First-principles data

AsGe₃P₂ (C2/m), at T = 600 K by r²SCAN+rVV10 → frequency below which phonons contribute 50% of κ_L 55 cm^-1, frequency below which phonons contribute 90% of κ_L 131 cm^-1
P₃SiSn (Pnma), electrons by HSE06 + spin-orbit coupling → Seebeck coefficient at 300 K and a carrier concentration of 1e+18 cm⁻³ 0 μV/K, Seebeck coefficient at 300 K and a carrier concentration of 1e+19 cm⁻³ 0 μV/K, Seebeck coefficient at 300 K and a carrier concentration of 1e+20 cm⁻³ 1 μV/K, Seebeck coefficient at 300 K and a carrier concentration of 1e+21 cm⁻³ 1 μV/K